First-principles data

Q: What does rev-vdW-DF2 give for NH₃* → NH₂* + H* on Ir(211) with 1.6 hfac ligands per nm² preadsorbed (1.82 nm² cell, hfac: hexafluoroacetylacetonate) (remark: not checked against measurements)?
A: The ΔE of reaction with adsorbates at infinite separation is -0.30 eV.

Task: estimate the optB88-vdW//rev-vdW-DF2 result for the reaction NH₃* + F* → NH₂* + HF* on Mo(321) precovered with 10.8 F per nm² (slab area 1.11 × 10⁻¹⁴ cm² per cell) (remark: not checked against measurements).
Answer: ΔE of reaction with adsorbates at infinite separation 0.58 eV

Q: What does rev-vdW-DF2 give for the bond scission of adsorbed CHCCHCCHO that gives CHCCHCCH* and O* on rhodium (100) (remark: not checked against measurements)?
A: The ΔE of reaction with adsorbates at infinite separation is 0.23 eV.

Q: What does r2SCAN+rVV10//rev-vdW-DF2 give for the elementary step Ru(PF₃)₃* → Ru(PF₃)₂* + PF₃* on RuAl(110) with mixed Al/Ru termination (remark: this method puts whole depositions too far uphill; a pose with a barely broken bond is lower; the slab's lower magnetic state isn't used)?
A: The ΔE of reaction with adsorbates at infinite separation is -0.62 eV.

Task: estimate the optB88-vdW//rev-vdW-DF2 result for CH₃CH₂I* decomposition into C₂H₅* and I* on ruthenium (0001) precovered with 4.9 C₂H₅ nm⁻² (slab area 1.02 × 10⁻¹⁴ cm² per cell) (remark: not checked against measurements; the layer has a lower arrangement that the search missed; the search may have missed a lower arrangement of the layer).
Answer: ΔE of reaction with adsorbates at infinite separation -1.54 eV

Task: estimate the r2SCAN on r2SCAN+rVV10 geometries result for the reaction Se-Se + HCl → Se-Cl + H-Se of one molecule with one Se-Se bond in vitreous GeSe₂ (at one 2.4 Å bond picked for a low transition state, with the attacked Se bonded to 1 Ge and 1 Se, and the leaving Se to 1 Ge and 1 Se at an angle of 94° to the bond) (remark: the same calculation in r2SCAN+rVV10 missed its lab check on reaction energies; a learned potential made the glass).
Answer: overall reaction energy from the free gas molecule and guest-free glass to the product (negative if downhill) 0.99 eV

Task: estimate the rev-vdW-DF2 result for the reaction Ni(tmeda)(C2H4)Cl* → Ni(tmeda)Cl* + C2H4* on Al-terminated NiAl(100) (tmeda: tetramethylethylenediamine) (remark: this method puts whole depositions too far uphill; a bond is so stretched that an adsorbate may be little more than its pieces).
Answer: ΔE of reaction with adsorbates at infinite separation -1.94 eV

Q: What does HSE06-D3(BJ)//r2SCAN+rVV10 with a ωB97M-V cluster correction give for the reaction Br* + H* → HBr(g) (recombinative desorption) at the two atoms of the upper terrace's last dimer (Si-Br and Si-H) on 2×1-reconstructed Si(001) with rebonded SB steps, otherwise H-terminated (slab model with a 4.73 nm² lateral cell) (remark: not checked against measurements; a structure isn't fully relaxed)?
A: The energy of reaction to the separated products is 3.13 eV.

Q: What does optB88-vdW//rev-vdW-DF2 give for the dissociation of SiHF₂* into SiHF* and F* on the Si-terminated HfSi(210) surface (lattice parameters b < c < a) (remark: not checked against measurements)?
A: The ΔE of reaction with adsorbates at infinite separation is -0.24 eV.

Task: estimate the optB88-vdW//rev-vdW-DF2 result for the reaction OH* → H* + O* on Ni-terminated δ-Ni2Si(100) (axes b < a < c) precovered with 13.4 Si per nm² (slab area 1.05 × 10⁻¹⁴ cm² per cell) (remark: not checked against measurements; the surface itself rearranges).
Answer: ΔE of reaction with adsorbates at infinite separation -0.82 eV

Task: estimate the rev-vdW-DF2 result for AlH₃* + CuCl* → AlH₃Cl* + Cu* on Al/Cu-terminated θ-CuAl₂(101) (remark: this method puts whole depositions too far uphill).
Answer: ΔE of reaction with adsorbates at infinite separation 0.03 eV

Task: estimate the rev-vdW-DF2 result for the surface reaction CH₃C_ads → CH₂C_ads + H_ads on HfN(100), Hf/N termination (remark: not checked against measurements).
Answer: ΔE of reaction with adsorbates at infinite separation -0.07 eV

Q: What does r2SCAN+rVV10//rev-vdW-DF2 give for the reaction Si3H8* → SiH3SiHSiH3* + H* on Si-terminated TiSi(210) (axes b < c < a) (remark: not checked against measurements; an adsorbate has partly split)?
A: The ΔE of reaction with adsorbates at infinite separation is -0.49 eV.

Q: What does RPBE//rev-vdW-DF2 give for the reaction Pt(MeCp)(CH3)3* + O* → Pt(CH3)3* + cyclo[C(CH3)(O)CHCHCHCH]* on Pt(111) (remark: this method puts whole depositions too far uphill)?
A: The ΔE of reaction with adsorbates at infinite separation is -1.69 eV.

Task: estimate the optB88-vdW//rev-vdW-DF2 result for the surface reaction SiI₂N(CH₃)₂_ads → SiIN(CH₃)₂_ads + I_ads on Ti₅Si₃(0001), Si/Ti termination (remark: not checked against measurements; the program warned about an electronic state).
Answer: ΔE of reaction with adsorbates at infinite separation -1.30 eV

Q: What does r2SCAN+rVV10 give for the reaction Sr-O + HCl → Sr-Cl + H-O of one molecule with one Sr-O bond in vitreous SrTiO₃ (mean value for 3 representative bonds) (remark: this method missed its lab check on reaction energies; a learned potential made the glass; the search is unsure in glasses with a metal; at some sites the attacked bond doesn't fully break; at some sites it includes a lasting rearrangement of the glass)?
A: The overall reaction energy from the free gas molecule and guest-free glass to the product (negative if downhill) is -0.41 eV.

Q: What does rev-vdW-DF2 on r2SCAN+rVV10 geometries give for the reaction Si-C + HBr → Si-Br + H-C of one molecule with one Si-C bond in amorphous Si₄₀C₄₄H₆₀ (SiC:H, [H] = 42 at.%) (at one 1.9 Å bond chosen for a low-lying TS, where the attacked Si has 4 C neighbors and the leaving C has 4 Si, at 84°, 104° and 136° to the bond) (remark: the same calculation in r2SCAN+rVV10 missed its lab check on reaction energies; the glass is a bond-switching model)?
A: The overall reaction energy from the free gas molecule and guest-free glass to the product (negative if downhill) is 0.32 eV.

Q: What does RPBE//r2SCAN+rVV10 give for the etch step *TiCl + HCl(g) → *TiCl-Cl + H (on 1 O) (HCl splitting its H-Cl bond; once the site has reacted with 1 HCl) on bare rutile TiO2(110) (1.15 nm² cell) (remark: not checked against measurements; other bonds change too; sensitive to the slab's thickness)?
A: The reaction energy relative to the separated reactants is -0.38 eV.

Q: What does optB88-vdW//rev-vdW-DF2 give for the elementary step SiI₃N(CH₃)₂* → N(CH₃)₂* + SiI₃* over Mo/Si-terminated MoSi₂(110) (tetragonal phase) (remark: not checked against measurements)?
A: The ΔE of reaction with adsorbates at infinite separation is -0.28 eV.

Task: estimate the r2SCAN+rVV10 result for the etch step (*Cl)(*O)(*OH)2AlCl2 → the surface without it + AlCl3(g) (AlCl3 leaving; once the site has reacted with 3 HCl) on bare a-Al₂O₃ (at the Al that starts bonded to O at 1.87, O at 1.94, O at 1.99, Cl at 2.25, Cl at 2.35 and Cl at 2.43 Å, whose 1.94 Å bond breaks, whose 1.87 Å bond breaks, whose 1.99 Å bond breaks, 1.11 nm² cell) (remark: not checked against measurements; one patch of a glass that a learned potential made).
Answer: ΔE_r (final state: separated products) 2.71 eV and E_des of the gaseous product 2.49 eV

Task: estimate the rev-vdW-DF2//r2SCAN+rVV10 result for the reaction O-H* + O-SnMe(NMe2)2* → (O)2SnMe(NMe2)* + HNMe2 (later ligand exchange; following O-H* + SnMe(NMe2)3 → O-SnMe(NMe2)2* + HNMe2; the grafted Sn is bonded to one O and one OH of the surface) on hydroxylated rutile SnO₂(110) with 4.7 terminal and 4.7 bridging OH groups per nm² (slab model with a 1.29 nm² lateral cell) (remark: not checked against measurements; other bonds change too; sensitive to the slab's thickness).
Answer: energy of reaction to the separated products 0.73 eV, surface reaction energy excluding product desorption -0.07 eV and energy required to desorb the gaseous product 0.80 eV

Task: estimate the PBE0-D3(BJ) on r2SCAN+rVV10 geometries result for the reaction Ta-N + H2 → Ta-H + H-N of one molecule with one Ta-N bond in amorphous Ta3N5 (at one 2.2 Å bond picked for a low transition state, with the attacked Ta bonded to 6 N, and the leaving N to 4 Ta at angles of 96°, 98° and 160° to the bond) (remark: the same calculation in r2SCAN+rVV10 missed its lab check on reaction energies; a learned potential made the glass; other bonds change too; the search is unsure in glasses with a metal; the attacked bond doesn't fully break).
Answer: overall reaction energy from the free gas molecule and guest-free glass to the product (negative if downhill) -0.32 eV

Task: estimate the PBE0-D3(BJ) on r2SCAN+rVV10 geometries result for the reaction Si-CH3 + H2S → Si-SH + CH4 of one molecule with one Si-CH3 bond in OSG (SiCOH) with one methyl group per Si atom (modeled as Si₂₂C₂₂O₃₃H₆₆) (attack on Si bonded to 2 O and 2 C, cleaving one 1.85 Å bond to C that carries 3 H and 1 Si, at 111°, 111° and 113° to that bond, site chosen for low TS energy) (remark: the same calculation in r2SCAN+rVV10 missed its lab check on reaction energies; the glass is a bond-switching model).
Answer: energy change on reaction (starting from the free gas and the empty glass, by-product lost to the gas phase, negative if energetically favoured) -0.71 eV

Task: estimate the r2SCAN+rVV10//rev-vdW-DF2 result for the reaction SiF2CH3* → CH3* + SiF2* on Si/Ti-terminated C54-TiSi2(131) (axes a < b < c) (remark: not checked against measurements).
Answer: ΔE of reaction with adsorbates at infinite separation 0.21 eV